DFT results

formula, space group, system, functional, N(E) within ~0.2 eV of EF [states/eV per atom]
Ti2CuH2(100) surface, I4/mmm, 9.3 Å thin film, optB88-vdW, 0.702